Calculated properties

tetragonal Pt₅Sn₂ (P4/mmm, No. 123), ε_[110] = +2%, uniaxial | DFT-r2SCAN | atomic volume 18 Å^3/atom